First-principles data

crystal  system  theory  remark  result
an isolated pair of neutral S and Y atoms  lowest electronic state found, head-on collision, by centre-of-mass energy  scalar-relativistic r2SCAN  not checked against measurements  distance of closest approach (at 1 eV) 1.718 Å; distance of closest approach (at 3 eV) 1.665 Å; distance of closest approach (at 10 eV) 1.533 Å; distance of closest approach (at 30 eV) 1.321 Å; distance of closest approach (at 100 eV) 1.041 Å; distance of closest approach (at 300 eV) 0.782 Å
two-atom system of uncharged Ar and Zr in free space  lowest-energy state found, zero impact parameter, as a function of c.m. collision energy  scalar-relativistic LDA  not checked against measurements  distance of closest approach (at 1 eV) 2.134 Å; distance of closest approach (at 3 eV) 1.921 Å; distance of closest approach (at 10 eV) 1.649 Å; distance of closest approach (at 30 eV) 1.369 Å; distance of closest approach (at 100 eV) 1.062 Å; distance of closest approach (at 300 eV) 0.805 Å
two-atom system of uncharged Co and Cs in free space  lowest-energy state found, zero impact parameter, as a function of c.m. collision energy  scalar-relativistic CCSD(T)  not checked against measurements; less sure, as one determinant describes the pair poorly  distance of closest approach (at 1 eV) 2.094 Å; distance of closest approach (at 3 eV) 1.877 Å
two-atom system of uncharged Kr and Ru in free space  lowest-energy state found, zero impact parameter, as a function of c.m. collision energy  scalar-relativistic r2SCAN  not checked against measurements  distance of closest approach (at 1 eV) 2.297 Å; distance of closest approach (at 3 eV) 1.973 Å; distance of closest approach (at 10 eV) 1.688 Å; distance of closest approach (at 30 eV) 1.423 Å; distance of closest approach (at 100 eV) 1.142 Å; distance of closest approach (at 300 eV) 0.901 Å